## RbCuSe (I4/mmm, no. 139)
LDA results
remark: doubtful: it includes the strain energy of another functional's geometry
formation energy: -0.55 eV atom⁻¹

## YAuSi (P63mc)
AM05 results
formation energy: -0.89 eV atom⁻¹